Relaxed structures from a DFT study of the etch step *Zr + *OH + HCl(g) + H2O(g) → *Zr-Cl + H2O(g) + H2O(g) (HCl turning OH into H2O, with H2O as the proton's relay) on hydroxylated monoclinic ZrO2(-111), with 4.5 bridging OH per nm²

They can include metastable forms and reference structures, such as a clean host or a free molecule. Learned potentials proposed many of the starting structures, and made any amorphous part.

A slab (ClH11O77Zr36), relaxed in r2SCAN+rVV10 with the first 45 atoms held:
125
Lattice="11.9703 0 0 -4.9808 11.1149 0 0 0 27.5" pbc="T T F"
H 0.136 2.003 6.001
H 6.455 5.707 6.001
H 0.808 9.414 6
H 7.439 2.711 6.131
H 1.79 6.416 6.131
H -3.862 10.115 6.135
O -0.314 2.757 6.399
O 6.005 6.461 6.4
O 0.357 10.167 6.4
O 7.946 3.331 6.665
O 2.297 7.037 6.664
O -3.355 10.739 6.665
O 10.665 0.424 7.316
O 5.014 4.129 7.315
O -0.636 7.834 7.316
O 4.149 0.677 7.63
O 8.146 0.699 7.563
Zr 9.684 2.355 7.648
O -1.501 4.382 7.631
O 2.496 4.404 7.561
Zr 4.033 6.059 7.648
O -3.155 8.109 7.562
O 4.819 8.087 7.63
Zr -1.617 9.764 7.647
Zr 3.741 2.632 8.046
Zr -1.91 6.337 8.046
Zr 4.411 10.042 8.046
Zr 6.226 0.108 8.101
Zr 0.575 3.813 8.1
Zr 6.894 7.518 8.101
O 1.751 2.014 8.175
O 8.07 5.719 8.178
O 2.42 9.424 8.178
Zr 0.501 0.4 8.405
Zr 6.821 4.106 8.405
Zr 1.17 7.811 8.405
O 5.89 2.14 8.743
O 0.24 5.845 8.743
O 6.559 9.55 8.743
O -0.659 2.231 9.026
O 5.661 5.936 9.027
O 0.01 9.641 9.027
O 8.57 3.07 9.241
O 2.919 6.775 9.241
O -2.731 10.48 9.241
O 3.797 3.026 9.978
O -1.855 6.716 9.992
O 4.473 10.431 9.986
O 6.682 0.191 10.309
O 1.029 3.903 10.311
O 7.358 7.602 10.325
O 0.239 0.313 10.542
O 6.566 4.024 10.548
O 0.914 7.729 10.545
Zr 5.556 2.03 10.837
Zr -0.09 5.742 10.845
Zr 6.231 9.439 10.854
O 4.244 0.459 11.001
O -1.408 4.171 11.019
O 4.916 7.877 11.004
Zr -0.28 2.336 11.145
Zr 6.045 6.045 11.188
Zr 0.385 9.749 11.17
Zr 8.616 3.565 11.274
Zr 2.973 7.268 11.262
Zr -2.681 10.961 11.259
O 9.75 1.735 11.44
O 4.099 5.435 11.436
O -1.561 9.134 11.42
Zr 8.427 0.16 11.569
Zr 2.771 3.869 11.574
Zr -2.878 7.564 11.6
O 1.773 1.874 11.871
O 8.107 5.576 11.908
O 2.45 9.294 11.884
O 7.302 1.986 12.085
O 1.658 5.707 12.107
O -4 9.404 12.117
O 4.499 2.853 12.413
O -1.095 6.599 12.444
O 5.206 10.309 12.447
O -0.197 2.875 13.172
O 6.118 6.598 13.197
O 0.445 10.246 13.195
O 8.986 3.643 13.45
O 3.361 7.387 13.394
O -2.31 11.07 13.391
O 8.105 0.08 13.68
O 2.454 3.759 13.68
O -3.199 7.457 13.703
Zr 1.559 1.773 14.016
Zr 2.197 9.205 14.027
O 6.548 3.884 14.051
Zr 7.848 5.481 14.072
O 0.253 0.21 14.239
Zr 7.713 2.081 14.287
Zr 4.589 3.274 14.345
Zr 2.149 5.805 14.325
O 0.956 7.599 14.265
Zr -3.554 9.494 14.336
Zr -1.035 6.979 14.384
Zr 5.254 10.727 14.387
Zr -1.255 3.565 14.721
O 5.81 1.498 14.799
O 4.196 5.228 14.793
Zr 4.989 7.289 14.779
O -1.461 8.935 14.794
O 6.483 8.943 14.822
Zr -0.687 10.953 14.785
O 9.786 1.601 14.896
O 0.24 5.203 14.861
O 3.322 1.765 15.115
O -2.262 5.439 15.067
O 3.988 9.222 15.116
O 0.425 2.563 15.746
O 6.703 6.293 15.737
O 1.064 10 15.758
O 3.04 6.872 16.026
O -2.671 10.561 16.017
H 0.938 3.165 16.294
H 1.57 10.596 16.32
H 1.856 0.189 16.431
H 2.59 7.619 16.437
H 6.643 5.649 16.452
Cl 8.091 3.285 16.566

A slab (ClH11O77Zr36), relaxed in r2SCAN+rVV10 with the first 45 atoms held:
125
Lattice="11.9703 0 0 -4.9808 11.1149 0 0 0 27.5" pbc="T T F"
H 0.136 2.003 6.001
H 6.455 5.707 6.001
H 0.808 9.414 6
H 7.439 2.711 6.131
H 1.79 6.416 6.131
H -3.862 10.115 6.135
O -0.314 2.757 6.399
O 6.005 6.461 6.4
O 0.357 10.167 6.4
O 7.946 3.331 6.665
O 2.297 7.037 6.664
O -3.355 10.739 6.665
O 10.665 0.424 7.316
O 5.014 4.129 7.315
O -0.636 7.834 7.316
O 4.149 0.677 7.63
O 8.146 0.699 7.563
Zr 9.684 2.355 7.648
O -1.501 4.382 7.631
O 2.496 4.404 7.561
Zr 4.033 6.059 7.648
O -3.155 8.109 7.562
O 4.819 8.087 7.63
Zr -1.617 9.764 7.647
Zr 3.741 2.632 8.046
Zr -1.91 6.337 8.046
Zr 4.411 10.042 8.046
Zr 6.226 0.108 8.101
Zr 0.575 3.813 8.1
Zr 6.894 7.518 8.101
O 1.751 2.014 8.175
O 8.07 5.719 8.178
O 2.42 9.424 8.178
Zr 0.501 0.4 8.405
Zr 6.821 4.106 8.405
Zr 1.17 7.811 8.405
O 5.89 2.14 8.743
O 0.24 5.845 8.743
O 6.559 9.55 8.743
O -0.659 2.231 9.026
O 5.661 5.936 9.027
O 0.01 9.641 9.027
O 8.57 3.07 9.241
O 2.919 6.775 9.241
O -2.731 10.48 9.241
O 3.797 3.012 9.988
O -1.857 6.709 9.987
O 4.467 10.426 9.988
O 6.686 0.195 10.319
O 1.033 3.897 10.323
O 7.351 7.606 10.313
O 0.241 0.32 10.546
O 6.561 4.02 10.543
O 0.91 7.724 10.546
Zr 5.561 2.031 10.844
Zr -0.087 5.736 10.845
Zr 6.229 9.442 10.844
O 4.248 0.463 11.011
O -1.397 4.164 11.037
O 4.914 7.875 11.012
Zr -0.285 2.342 11.192
Zr 6.035 6.047 11.168
Zr 0.387 9.75 11.169
Zr 8.616 3.559 11.26
Zr 2.967 7.261 11.264
Zr -2.681 10.96 11.253
O 9.744 1.729 11.428
O 4.092 5.431 11.416
O -1.559 9.135 11.409
Zr 8.424 0.157 11.587
Zr 2.778 3.869 11.586
Zr -2.88 7.571 11.58
O 1.783 1.871 11.88
O 8.089 5.583 11.88
O 2.447 9.282 11.883
O 7.307 1.998 12.109
O 1.651 5.698 12.112
O -4.001 9.405 12.105
O 4.544 2.883 12.438
O -1.116 6.598 12.429
O 5.209 10.293 12.441
O 6.087 6.548 13.196
O 0.445 10.239 13.196
O -0.205 2.803 13.258
O 9 3.68 13.393
O 3.333 7.357 13.397
O -2.302 11.062 13.381
O 8.09 0.042 13.685
O 2.448 3.74 13.686
O -3.211 7.464 13.679
Zr 1.575 1.747 13.996
Zr 7.828 5.499 14.023
Zr 2.196 9.181 14.025
O 0.274 0.178 14.242
O 6.587 3.884 14.231
Zr 7.759 2.08 14.324
Zr 2.098 5.776 14.339
O 0.933 7.581 14.273
Zr -3.542 9.496 14.331
Zr 4.607 3.263 14.379
Zr -1.062 6.968 14.368
Zr 5.27 10.678 14.379
O 9.822 1.521 14.785
Zr -1.399 3.58 14.783
O 0.147 5.186 14.779
O 4.183 5.219 14.787
Zr 4.957 7.246 14.791
O -1.464 8.927 14.79
Zr -0.67 10.937 14.792
O 5.863 1.493 14.88
O 6.51 8.907 14.868
O 3.362 1.734 15.078
O -2.356 5.492 15.129
O 3.993 9.172 15.111
O 6.695 6.266 15.762
O 1.068 9.969 15.765
O 8.636 3.152 16.018
O 2.995 6.841 16.025
O -2.651 10.558 16.018
Cl 0.487 2.543 16.317
H 7.205 6.869 16.314
H 1.577 10.588 16.298
H 1.884 0.188 16.44
H 8.182 3.895 16.431
H 2.538 7.583 16.437
